{"formula": "(101) surface of α-cristobalite SiO2 with a single-silanol density of 4.9 nm⁻²", "case": "O atom (in CH3O3Zn; bonded to C, O and Zn) of the adsorbed product of the step O-ZnMe* + O3 → O-Zn(OOOMe)* (earlier: ZnMe2 binds at O-H and loses Me as CH4), areal coverage of 0.61 per square nanometer", "xc": "HSE06 ΔSCF on r2SCAN+rVV10 geometries", "remark": "its lab check passed, but had no case like this; the product may have lower forms; less sure, as electrons probably drifted into a level that the hole pulls down", "core-level O 1s binding energy (from the vacuum level of the adsorbate-free surface, calibrated to one measured line) [eV]": 539.89, "core-level O 1s binding-energy shift (relative to the substrate's own line) [eV]": 1.94}